DFT results

crystal & space group & functional & average volume per atom [Å³/atom] \\
\hline
Rb$_2$FeCrS$_4$ & Fddd & r2SCAN meta-GGA & 27 \\
SrPa2O6 & C2/c & HSE06 hybrid DFT & 13 \\